Calculated properties

1. SnGe2Te3 (space group Cm), neutral Te vacancy (site 3 of 3), 24-atom cell, from the pure elements: LDA E_form 2.21 eV
2. Mg2AsI (space group P3m1), neutral Mg_i defect, relative to the pure elements, supercell of 36 atoms: PBEsol E_form 2.21 eV
3. cubic SrF2 (space group Fm-3m), (311) surface, 10.6 Å film: WC electron affinity (EA) 0.69 eV
4. TiO2 (space group P6_222): HSE03 calculated electronic band gap 4.60 eV [measured: TiO2 (anatase, I41/amd): band gap = 3.23 eV]
5. ordered WS0.5Se1.5 (space group Pmc2_1), sheet, 1 layer thick: HSE06@PBE (remark: doubtful) valence band maximum below the vacuum level 5.57 eV
6. MoB4 (space group Immm), neutral V_B defect, B-rich case, periodic cell with 40 atoms: r²SCAN E_form 2.41 eV
7. TaInSe2 (space group P-6m2): r²SCAN density of states N(E) averaged over approximately E_F ± 0.4 eV 0.405 states/eV per atom
8. (11-20) NiAs-type CrTe surface (space group P6_3/mmc), thickness t = 6.2 Å: PBEsol electron work function 4.30 eV
9. ordered Mg0.2Zn0.8S, (11-20) film, around 8 Å in thickness, indices relative to the ordered structure's axes, outermost S exchanged for Te: PBE+D3(BJ) calculated minimum vertical band gap 2.273 eV
10. ordered Mg0.375Zn0.625O (space group Imm2): mBJ calculated widest DOS gap near the Fermi level E_F 3.483 eV, calculated energy gap between occupied and unoccupied states 3.483 eV
11. BaHCl, (100) film, around 9 angstroms thick, outermost barium swapped out for calcium: PBE0@PBE valence band maximum below the vacuum level 7.07 eV
12. ordered Sn0.5GeSi1.5N4 (space group Pm): r²SCAN calculated widest DOS gap near the Fermi level E_F 3.074 eV, calculated energy gap between occupied and unoccupied states 3.074 eV